Simulation summary

Zr3SeS in Cmcm by DFT-HSE06 → alloy formation enthalpy from the I4/mmm parent compounds Zr3Se2 and Zr3S2 14.49 meV/atom